Crystal, Space group, Case, Method, WF [eV]
TiTaMo4, Cmmm, "(100) surface, 6.7 Å film", r²SCAN, 4.61
Fe5Co2Pt2Ni(110) slab, P4mm, 7.6 Å film, HSE, 4.68